RPBE run on CoSi2 [Fm-3m], added Rh atom, having taken the site of one Co, which it pushed off (remark: not checked against measurements) finished: formation energy above that of the most favorable Rh site, at the Co-rich extreme where the formation energy of a native defect falls to zero = 0.02 eV, formation energy above that of the most favorable Rh site, at the Si-rich extreme where the formation energy of a native defect falls to zero = 0.92 eV, E_f − E_f,min for Rh sites at mid-range chemical potentials = 0.47 eV